Simulation summary

orthorhombic C3Si2Sn(100) surface (Imm2, orthorhombic), film thickness 6.5 Å | PBE | mean NN distance 1.874 Å | extent of the slab's atomic coordinates along the surface normal 4.957 Å | smallest interatomic separation 1.787 Å
In6TeSe2S3 (Cm), sheet, 2 layers | PBE+D3(BJ) | mean NN distance 2.617 Å | thickness between the outermost atoms 13.80 Å | average spacing between adjacent layers 8.306 Å
rhombohedral CaMgS2(10-10) surface (R-3m, rhombohedral), film thickness 5.6 Å | PBE | mean NN distance 2.552 Å | extent of the slab's atomic coordinates along the surface normal 5.344 Å | smallest interatomic separation 2.437 Å
trigonal CdHgSe2(11-20) surface (P3m1, trigonal), film thickness 6.5 Å | PBEsol | mean NN distance 2.593 Å | extent of the slab's atomic coordinates along the surface normal 4.671 Å | smallest interatomic separation 2.562 Å
Co2Al5 (C2/m), (001) surface, 11.9 Å film | LDA | mean NN distance 2.398 Å | extent of the slab's atomic coordinates along the surface normal 10.95 Å | smallest interatomic separation 2.378 Å
β-LiPb(110) surface, film thickness 12.4 Å | PBEsol | mean NN distance 3.021 Å | extent of the slab's atomic coordinates along the surface normal 10.06 Å | smallest interatomic separation 3.001 Å
LiInF4 (Pbcn), (010) surface, 5.9 Å film | PBEsol | mean NN distance 1.919 Å | extent of the slab's atomic coordinates along the surface normal 4.588 Å | smallest interatomic separation 1.890 Å
monoclinic MoSi6W2(100) surface (C2/m, monoclinic), film thickness 3.9 Å | PBEsol | mean NN distance 2.439 Å | extent of the slab's atomic coordinates along the surface normal 2.775 Å | smallest interatomic separation 2.319 Å
tetragonal FeMnNi(100) surface (I4mm, tetragonal), film thickness 6.1 Å | PBEsol (remark: doubtful) | mean NN distance 2.392 Å | extent of the slab's atomic coordinates along the surface normal 4.832 Å | smallest interatomic separation 2.297 Å
orthorhombic As2GaIn2N(100) surface (Imm2, orthorhombic), film thickness 7.7 Å | PBEsol | mean NN distance 2.175 Å | extent of the slab's atomic coordinates along the surface normal 6.676 Å | smallest interatomic separation 1.891 Å
indium phosphide (InP), (110) face, film thickness 8.4 Å | PBE | mean NN distance 2.550 Å | extent of the slab's atomic coordinates along the surface normal 6.802 Å | smallest interatomic separation 2.540 Å
orthorhombic O4SiSn(100) surface (Pmn21, orthorhombic), film thickness 7.5 Å | PBE | mean NN distance 1.837 Å | extent of the slab's atomic coordinates along the surface normal 6.757 Å | smallest interatomic separation 1.638 Å